Simulation summary

crystal; case; method; Bader charge of W (mean over 2 atoms 2.6 Å from the defect's centre) [e]; Bader charge of Se (one atom 2.6 Å from the defect's centre) [e]; Bader charge of Se (mean over 2 atoms 2.7 Å from the defect's centre) [e]; Bader charge of W (one atom 3.5 Å from the defect's centre) [e]; Bader charge of Se (mean over 2 atoms 3.5 Å from the defect's centre, the lower in value of 2 sorts there) [e]; Bader charge of Se (mean over 2 atoms 3.5 Å from the defect's centre, the higher in value of 2 sorts there) [e]
2H-WSe₂; (Cl_Se–Ta_W) defect complex, 2H structure, lattice parameters fixed at measured values, net charge 0; r²SCAN; 1.08; -0.61; -0.62; 1.05; -0.61; -0.54